Task: estimate the r²SCAN+rVV10 shifted to the HSE06 gap result for C8H10K2N2Zn in C2/c.
Answer: onset of direct absorption at 1 per μm 6.31 eV, computed onset above band gap 0.22 eV, onset of direct absorption at 10 per μm 6.44 eV, direct absorption at 589 nm 0.00 per μm and efficiency of an ideal solar cell 0.5 μm thick by direct absorption 0.0 %

Q: What does r²SCAN+U shifted to the HSE06 gap give for V4HgCl8 in C2/m?
A: The onset of direct absorption at 1 per μm is 3.37 eV, the computed onset above band gap is 0.16 eV, the onset of direct absorption at 10 per μm is 4.18 eV, the direct absorption at 589 nm is 0.00 per μm and the efficiency of an ideal solar cell 0.5 μm thick by direct absorption is 1.7 %.

Q: What does r²SCAN shifted to the HSE06 gap with spin–orbit coupling give for PbK2Cl2F2 in I4/mmm?
A: The onset of direct absorption at 1 per μm is 3.45 eV, the computed onset above band gap is 0.00 eV, the onset of direct absorption at 10 per μm is 4.71 eV, the direct absorption at 589 nm is 0.00 per μm and the efficiency of an ideal solar cell 0.5 μm thick by direct absorption is 1.5 %.

Task: estimate the r²SCAN shifted to the HSE06 gap result for K2PO4 in P21/c.
Answer: onset of direct absorption at 1 per μm 6.00 eV, computed onset above band gap 0.14 eV, onset of direct absorption at 10 per μm 6.83 eV, direct absorption at 589 nm 0.00 per μm and efficiency of an ideal solar cell 0.5 μm thick by direct absorption 0.0 %